Calculated properties

Q: What does HSE06+D3 give for ordered AlSI₀.₅Br₀.₅ (P1, #1)?
A: The ω_max(Γ) of the simulation cell is 499.4 cm-1.

Task: estimate the DFT-r2SCAN result for CsH₂P (Amm2, #38).
Answer: ω_max(Γ) of the simulation cell 2318 cm-1

Task: estimate the rVV10 result for ordered Sb₂Te₁.₂₅S₁.₇₅ (Pm, #6).
Answer: ω_max(Γ) of the simulation cell 286.3 cm-1, enthalpy of mixing ΔH_mix from the Pnma end members Sb₂S₃ and Sb₂Te₃ 36.38 meV atom⁻¹ and hole effective mass (harmonic mean over directions) 0.623 m0

Task: estimate the r²SCAN+D3(BJ) result for ordered Zr₀.₅Ti₀.₅Se₃ (Pm, #6).
Answer: ω_max(Γ) of the simulation cell 331.6 cm-1